Simulation summary

crystal, theory, remark, reaction energy (each species adsorbed separately) [eV]
the reaction PH* → H* + P* on Ru(0001), r²SCAN+rVV10//rev-vdW-DF2, not checked against measurements, -0.63